Computed values

Nb$_3$MoS$_8$ (R3m, rhombohedral); r2SCAN meta-GGA; N(E) within ~0.4 eV of E$_F$ 0.592 states/eV per atom
Ba2ScO3Cl (P4/nmm); GW (G₀W₀@PBEsol); computed energy gap 4.82 eV
V4Pd (I4/mmm); PET-MAD-S 1.6 (machine-learned potential); elastic modulus C$_{44}$ 45.04 GPa; Hill-averaged Poisson ratio 0.370
Ca2V2O7 (C2/m); r2SCAN meta-GGA (remark: doubtful: two programs disagree under PBEsol); lattice parameter b 9.284 Å
LaAuAl (Imm2, orthorhombic); DFT (PBEsol); N(E) within ~0.4 eV of E$_F$ 0.660 states/eV per atom; polycrystalline shear modulus in the Voigt-Reuss-Hill approximation 31.77 GPa; VRH-averaged elastic modulus E 83.94 GPa; Γ-point frequency of the computational cell's topmost phonon branch 277.8 cm^-1; Drude ħω_p (rms average over x, y and z) 3.097 eV; ρ$_{0λ}$ averaged over transport directions 20.70 10⁻¹⁶ Ω m²
NbZnPt$_2$ (P4/mmm, tetragonal); PET-OMat-S (machine-learned potential); B$_0$ 214 GPa
RuNiAl$_2$ (Cmmm, orthorhombic); MACE-MPA-0 (machine-learned potential); B$_0$ 185 GPa
Sn2PdTeS4Se (P1); HLE17; directionally averaged hole effective mass (harmonic mean) 0.574 m_0